First-principles data

Formula & Space group & System & Functional & ΔE$_{sub}$ [eV] \\
\hline
InAl$_7$P$_2$As$_6$ & Pm & Ga$_{\mathrm{Al}}$ (site 6 of 7), 1 in every 14 substituted & SevenNet-0 (machine-learned potential) & 0.25 \\